PBEsol gives the band of the antisymmetric Hf-N stretch of N bonded to two C and Hf (mixed with the rock of CH3 bonded to N; symmetric N-C stretch of CH3 bonded to N; one mode per cell) at the reacting site after the step La-O-H* + Hf(NMe2)4 → La-O-Hf(NMe2)3* + HNMe2 (earlier: LaCp3 binds at O-H and loses Cp as CpH, then H2O replaces the grafted group's Cp with OH, releasing CpH (twice)) on α-cristobalite SiO2(101) with 4.9 single silanols per nm² (1.6 nm² cell) (remark: another conformer than in r2SCAN+rVV10; other bonds also changed, which the equation doesn't show; the product may have lower forms) a ⟨d⟩ of the stretching bonds of 2.038 Å.